DFT-r2SCAN predicts that an O atom (bonded to 1 In and 3 Zn; to 1 In and 2 Zn without the defect; 2.68 Å from the defect) at an O vacancy with one H 2.5 Å away (charge -1; as H on metal; the missing O was bonded to 1 In and 3 Zn; the metals nearest to the vacant site are Zn at 1.5 Å, Zn at 1.7 Å, In at 2.1 Å, Zn at 2.1 Å and Zn at 3.1 Å) in a-In-Zn-O (cation ratio In:Zn = 1:3) (remark: not checked against measurements; a learned potential made the glass; it may ionize in a larger cell; metals trap two of the electrons, and in HSE06 such forms are almost never as stable as charge +1; without the cell's charged background, about 0.2 eV higher per unit of positive charge; with the core hole its sign may differ) has an O 1s binding energy shift in the initial-state approximation, relative to the O mean in the pristine film of -0.06 eV and an initial-state O 1s core-level shift (CLS) from the same atom's binding energy in the pristine structure of 0.55 eV.
HSE06 ΔSCF on r2SCAN+rVV10 geometries gives a Hf atom (in C7H12HfNO; bonded to O, N and 5 C, and to 3 O of the surface) of the adsorbed product of the step O-Hf(C5H5)(NMe2)2* + H2O → O-Hf(C5H5)(NMe2)(OH)* + HNMe2 (earlier: HfCp(NMe2)3 binds at O-H and loses NMe2 as HNMe2) on (0001) face of hexagonal-phase La2O3 after hydroxylation, with OH at an areal density of 10.0 nm⁻² (coverage 0.83 × 10¹⁴ cm⁻²) (remark: its lab check passed, but had no case like this; one of several forms of this termination; the surface is metastable, as it has a lower form; its calibration, in a metal, may not carry over; the product may have lower forms; a little less sure, as it converged slowly; less sure for a transition metal in a compound) a Hf 4f7/2 core ionization energy (relative to the vacuum level of the surface with no adsorbate, calibrated using one experimental peak) of 19.71 eV.
optB88-vdW//rev-vdW-DF2 predicts that the reaction Ir(MeCp)(cod)* → Ir(cyclo[CCH2CH2CHCHCH2CH2CH])(MeCp)* + H* on Ir(111) precovered with 5.6 CO per nm² (1.61 nm² cell, cod: 1,5-cyclooctadiene) (remark: the same calculation in rev-vdW-DF2 missed its lab check on clean surfaces' barriers; the clean surface's value is doubtful) has a ΔETS relative to the clean surface (gas-phase reference for both) of 0.24 eV.
HSE06 on r2SCAN geometries predicts that an O atom (bonded to 1 In, 1 Ga and 1 Zn at 1.81 to 2.18 Å) in amorphous mixed oxide of indium, gallium and zinc in the atomic proportions 3:2:1 (defect-free quenched configuration #3) (remark: such values missed their lab check; a learned potential made the glass) has a ¹⁷O quadrupolar coupling constant C_Q of 2.78 MHz.